r2SCAN+rVV10 run on free-standing HfO2 slab (parent phase: monoclinic P21/c, orientation: (110), cation layers: 8), under +3% biaxial strain, clean surfaces (remark: this method missed its lab check) finished: change from the bulk in the spacing between cation layers 1 and 2 (counted from the surface, mean of both faces) = -18.9 %, change from the bulk in the spacing between cation layers 2 and 3 (counted from the surface, mean of both faces) = 8.3 %, change from the bulk in the spacing between cation layers 3 and 4 (counted from the surface, mean of both faces) = -6.3 %, change from the bulk in the spacing between cation layers 4 and 5 (counted from the surface, mean of both faces) = 3.5 %
r2SCAN+rVV10 run on free-standing ZrO2 slab (parent phase: monoclinic P21/c, orientation: (111), cation layers: 5), adsorbate: O as peroxide, atoms added per face per cell: 1, cell area: 49 Å² (remark: not checked against measurements) finished: change from the bulk in the spacing between cation layers 1 and 2 (counted from the surface, mean of both faces) = -0.2 %, change from the bulk in the spacing between cation layers 2 and 3 (counted from the surface, mean of both faces) = 0.4 %
r2SCAN+rVV10 run on free-standing Hf0.5Zr0.5O2 slab (parent phase: monoclinic P21/c, orientation: (111), cation layers: 5), Hf and Zr on alternate atomic planes, top and bottom surfaces each with 1 × (2 Cl in place of one O) per 49 Å² cell (remark: not checked against measurements) finished: change from the bulk in the spacing between cation layers 1 and 2 (counted from the surface, mean of both faces) = 0.1 %, change from the bulk in the spacing between cation layers 2 and 3 (counted from the surface, mean of both faces) = -0.1 %